Computed values

formula, case, method, remark, result
vacuum-separated Hf0.5Zr0.5O2 (111) slab containing 5 cation layers and constructed from the monoclinic structure (space group P21/c), "Hf and Zr in alternate planes, with 2 × (O replaced by 2 F) on each face per 49 Å² cell", r²SCAN+rVV10, not checked against measurements, bond length averaged over cation layer 1 counting inward from the surface with the higher vacuum level E_vac 2.098 Å; bond length averaged over cation layer 2 counting inward from the surface with the higher vacuum level E_vac 2.132 Å; bond length averaged over cation layer 3 counting inward from the surface with the higher vacuum level E_vac 2.135 Å; bond length averaged over cation layer 4 counting inward from the surface with the higher vacuum level E_vac 2.132 Å; bond length averaged over cation layer 5 counting inward from the surface with the higher vacuum level E_vac 2.097 Å
a free-standing (101) film of 8 cation layers cut from polar orthorhombic (Pmn21) HfO2, "indexed on a 3.4 × 5.1 × 3.8 Å cell, bare, faces named by its polarization as cut", r²SCAN+rVV10, "not checked against measurements; the film left that phase as it relaxed, and what it became depends on the search", mean cation–anion bond length in cation layer 1 (numbered from the positively polarized face) 2.033 Å; mean cation–anion bond length in cation layer 2 (numbered from the positively polarized face) 2.088 Å; mean cation–anion bond length in cation layer 3 (numbered from the positively polarized face) 2.118 Å; mean cation–anion bond length in cation layer 4 (numbered from the positively polarized face) 2.122 Å; mean cation–anion bond length in cation layer 5 (numbered from the positively polarized face) 2.129 Å; mean cation–anion bond length in cation layer 6 (numbered from the positively polarized face) 2.129 Å
"freestanding ZrO2 membrane with (211) faces and 4 cation layers, derived from the antipolar orthorhombic Pbca polymorph", "indexed on a 10.1 × 5.3 × 5.1 Å cell, bare", r²SCAN+rVV10, not checked against measurements, average bond length in cation layer 1 from the surface (averaged over both surfaces) 2.126 Å; average bond length in cation layer 2 from the surface (averaged over both surfaces) 2.149 Å